Chevrel-phase Mo₃Te₄, tellurium-site chlorine (Cl_Te) (3-fold site), substitution level 1/16 by r2SCAN meta-GGA => unit-cell parameter a 10.36 Å, cell parameter along the c axis 11.89 Å, mean distance between the dopant and its 3 nearest neighbours 2.498 Å, per-atom volume change ΔV/V_0 -0.780 %
cubic Y₄O [Pm3̄m, #221], yttrium-site lutetium (Lu_Y) (12-fold site), substitution level 1/32 by r2SCAN meta-GGA => unit-cell parameter a 4.961 Å, mean distance between the dopant and its 12 nearest neighbours 3.494 Å, per-atom volume change ΔV/V_0 -0.297 %
MnAu2 [Pnma], Zn substituting for Mn, 1 in 8 by DFT (PBEsol) => unit-cell parameter a 5.676 Å, lattice constant b 3.985 Å, cell parameter along the c axis 8.507 Å, mean distance between the dopant and its 12 nearest neighbours 2.826 Å, per-atom volume change ΔV/V_0 0.075 %
delafossite CuInO2 [R-3m], Gd substituting for In, 1 in 7 by DFT (PBEsol) => unit-cell parameter a 3.348 Å, cell parameter along the c axis 17.23 Å, mean distance between the dopant and its 6 nearest neighbours 2.295 Å, per-atom volume change ΔV/V_0 2.199 %
rhombohedral OsNbLi₂O₆ [R3̄, #148] by r2SCAN meta-GGA (remark: not the ground state) => unit-cell parameter a 5.121 Å, cell parameter along the c axis 13.63 Å
cubic HgAg₃ [Pm3̄m, #221], mercury-site aluminum (Al_Hg), substitution level 1/8 by r2SCAN meta-GGA => unit-cell parameter a 4.172 Å, mean distance between the dopant and its 12 nearest neighbours 2.886 Å, per-atom volume change ΔV/V_0 -0.940 %
Y3TaO7 [P-1], F substituting for O (site 4 of 7), 1 in 28 by HSE06 hybrid DFT => unit-cell parameter a 6.370 Å, lattice constant b 6.446 Å, cell parameter along the c axis 7.445 Å, mean separation between the doped site and its nearest neighbour (NN) 2.164 Å, per-atom volume change ΔV/V_0 -0.411 %
HfTeSe₄, selenium-site bromine (Br_Se) (next to 2 Hf and 1 Te) in a sheet, substitution level 1/24 by r2SCAN meta-GGA => unit-cell parameter a 3.901 Å, lattice constant b 6.848 Å, geometric thickness (center to center of the outermost atoms) 3.186 Å, mean distance between the dopant and its 3 nearest neighbours 2.935 Å, relative variation of the area per atom 1.652 %